Ag2As2KNa3 (space group Pm, no. 6) was studied in r2SCAN meta-GGA, where its minimum Ag–As interatomic distance equals 2.54 Å, its minimum Na–As interatomic distance equals 3.01 Å, its dNN(Na–Na) equals 3.18 Å and its minimum K–As interatomic distance equals 3.21 Å.
Within r2SCAN meta-GGA, Nb4Sb4Ta (space group I4/m, no. 87) is found to have a minimum Nb–Sb interatomic distance of 2.80 Å and a minimum Ta–Nb interatomic distance of 2.96 Å.
Within r2SCAN meta-GGA, AgAu4Pd7 (space group P-1, no. 2) is found to have a minimum Pd–Au interatomic distance of 2.80 Å, a dNN(Pd–Pd) of 2.80 Å and a minimum Pd–Ag interatomic distance of 2.81 Å.
AsBiCa4N (space group I4mm, no. 107) was studied in r2SCAN+rVV10, where its minimum Ca–N interatomic distance equals 2.35 Å, its minimum Ca–As interatomic distance equals 3.10 Å and its minimum Ca–Bi interatomic distance equals 3.14 Å.
Within r2SCAN+U, CoIn2O8Te (space group Cmmm, no. 65) is found to have a minimum Co–O interatomic distance of 1.80 Å, a minimum Te–O interatomic distance of 1.90 Å and a minimum In–O interatomic distance of 2.10 Å.
Within r2SCAN meta-GGA, ordered Hf0.5Zr0.5N (space group P4/mmm, no. 123) is found to have a minimum Hf–N interatomic distance of 2.28 Å and a minimum Zr–N interatomic distance of 2.28 Å.
Within r2SCAN meta-GGA, Hf2Rh3Sc2 (space group R-3m, no. 166) is found to have a minimum Hf–Rh interatomic distance of 2.71 Å and a minimum Sc–Rh interatomic distance of 2.84 Å.
Within r2SCAN meta-GGA, AlCsK2O3 (space group C2/m, no. 12) is found to have a minimum Al–O interatomic distance of 1.76 Å, a minimum K–O interatomic distance of 2.67 Å and a minimum Cs–O interatomic distance of 3.01 Å.
Within r2SCAN+rVV10, C13H17BrO3 (space group P21) is found to have a minimum H–O interatomic distance of 0.97 Å, a minimum C–H interatomic distance of 1.08 Å, a dNN(C–C) of 1.34 Å and a minimum C–Br interatomic distance of 1.90 Å.
AgCl3Fr (space group Pm-3m, no. 221) was studied in r2SCAN+rVV10, where its minimum Ag–Cl interatomic distance equals 2.57 Å and its minimum Fr–Cl interatomic distance equals 3.63 Å.
Within r2SCAN+rVV10, C14H12O2Se (space group C2/c, no. 15) is found to have a minimum C–H interatomic distance of 1.08 Å, a dNN(C–C) of 1.38 Å, a minimum C–O interatomic distance of 1.40 Å and a minimum C–Se interatomic distance of 1.94 Å.
Within r2SCAN+rVV10, HfSc3Te8Tl3 (space group R-3m, no. 166) is found to have a minimum Hf–Te interatomic distance of 2.92 Å, a minimum Sc–Te interatomic distance of 2.92 Å and a minimum Tl–Te interatomic distance of 3.39 Å.
Within r2SCAN meta-GGA, BaGaRh2Sn (space group I4mm, no. 107) is found to have a minimum Rh–Ga interatomic distance of 2.47 Å, a minimum Rh–Sn interatomic distance of 2.60 Å and a minimum Ba–Rh interatomic distance of 3.51 Å.
BaCl6Pb2 (space group P-31m, no. 162) was studied in r2SCAN+rVV10, where its minimum Pb–Cl interatomic distance equals 2.89 Å and its minimum Ba–Cl interatomic distance equals 3.07 Å.
Within r2SCAN meta-GGA, AuBa4Rh (space group P21/c, no. 14) is found to have a minimum Ba–Rh interatomic distance of 3.01 Å and a minimum Ba–Au interatomic distance of 3.25 Å.
HfY7 (space group Fm-3m, no. 225) was studied in r2SCAN meta-GGA, where its minimum Y–Hf interatomic distance equals 3.56 Å and its dNN(Y–Y) equals 3.56 Å.
Within r2SCAN meta-GGA, In11Mg9Ni4 (space group Cmmm, no. 65) is found to have a minimum Ni–In interatomic distance of 2.66 Å, a minimum Mg–Ni interatomic distance of 2.82 Å and a minimum Mg–In interatomic distance of 2.94 Å.
Within r2SCAN meta-GGA, Eu2B5O9(OH)·H2O (space group P1, no. 1) is found to have a minimum H–O interatomic distance of 0.97 Å, a minimum B–O interatomic distance of 1.37 Å and a minimum Eu–O interatomic distance of 2.50 Å.
Within r2SCAN meta-GGA, Fe5GeRh6 (space group P2/m, no. 10) is found to have a minimum Fe–Rh interatomic distance of 2.53 Å and a minimum Rh–Ge interatomic distance of 2.53 Å.
Within r2SCAN+rVV10, AgKScTe3 (space group P21/m, no. 11) is found to have a minimum Ag–Te interatomic distance of 2.76 Å, a minimum Sc–Te interatomic distance of 2.90 Å and a minimum K–Te interatomic distance of 3.48 Å.
Within r2SCAN meta-GGA, Sr2PdAu (space group P21/m) is found to have a minimum Pd–Au interatomic distance of 2.85 Å and a minimum Sr–Pd interatomic distance of 3.22 Å.
RhPdZnSn (space group F-43m) was studied in r2SCAN meta-GGA, where its minimum Pd–Zn interatomic distance equals 2.72 Å, its minimum Rh–Sn interatomic distance equals 2.72 Å and its minimum Rh–Zn interatomic distance equals 2.72 Å.
Within r2SCAN meta-GGA, Au6InSc (space group C2/m, no. 12) is found to have a dNN(Au–Au) of 2.89 Å, a minimum Au–In interatomic distance of 2.90 Å and a minimum Sc–Au interatomic distance of 2.90 Å.
Within r2SCAN+rVV10, C16H12N2O4PbS (space group P-1, no. 2) is found to have a minimum H–C interatomic distance of 1.08 Å, a minimum C–O interatomic distance of 1.25 Å, a minimum N–C interatomic distance of 1.32 Å, a dNN(C–C) of 1.36 Å, a minimum C–S interatomic distance of 1.80 Å and a minimum Pb–O interatomic distance of 2.33 Å.
Hf5NSn3 (space group P63/mcm, no. 193) was studied in r2SCAN meta-GGA, where its minimum Hf–N interatomic distance equals 2.34 Å, its dNN(Hf–Hf) equals 2.85 Å and its minimum Hf–Sn interatomic distance equals 2.91 Å.
Within r2SCAN+rVV10, Cl4IrOTl (space group C2/m, no. 12) is found to have a minimum Ir–O interatomic distance of 1.85 Å, a minimum Ir–Cl interatomic distance of 2.34 Å and a minimum Tl–Cl interatomic distance of 3.11 Å.
CuPdTiZr (space group P4mm, no. 99) was studied in r2SCAN meta-GGA, where its minimum Ti–Pd interatomic distance equals 2.67 Å, its minimum Pd–Cu interatomic distance equals 2.68 Å and its minimum Zr–Cu interatomic distance equals 2.78 Å.
Within r2SCAN meta-GGA, Ba3Au2Al2 (space group Immm) is found to have a minimum Au–Al interatomic distance of 2.59 Å and a minimum Ba–Au interatomic distance of 3.37 Å.
Within r2SCAN meta-GGA, CaPd4In6 (space group P-6m2) is found to have a minimum Pd–In interatomic distance of 2.72 Å and a minimum Ca–In interatomic distance of 3.41 Å.
BiCuNiO4 (space group Imma, no. 74) was studied in r2SCAN+U, where its minimum Cu–O interatomic distance equals 2.07 Å, its minimum Bi–O interatomic distance equals 2.10 Å and its minimum Ni–O interatomic distance equals 2.10 Å.
Within r2SCAN+rVV10, AsTe3 (space group Cmmm, no. 65) is found to have a minimum As–Te interatomic distance of 2.94 Å.
Within r2SCAN meta-GGA, Au10Mg (space group C2/m, no. 12) is found to have a minimum Mg–Au interatomic distance of 2.86 Å and a dNN(Au–Au) of 2.87 Å.